When the (40-1) surface of CuZnZrTe3 (space group C2/m) is calculated with r²SCAN, the workfunction is 4.19 eV.
When monoclinic Hf$_{2}$Zr$_{3}$N$_{4}$(010) surface (space group C2/m) is calculated with RPBE (remark: on (010), next to Hf and Zr), the activation barrier E$_{a}$ for CO(ads) dissociation calculated with the RPBE functional is 0.30 eV and the E$_{ads}$(dissociated CO, adjacent fragments, RPBE) is -3.16 eV.
When alpha-Co$_{2}$P$_{2}$O$_{7}$ is calculated with r²SCAN+U, the shear modulus is 56 GPa and the Young's modulus of elasticity is 146 GPa.
We ran r²SCAN on Cu8Ga7MoO16 (space group P1) and found that its ΔE$_{f}$ is -1.28 eV per atom.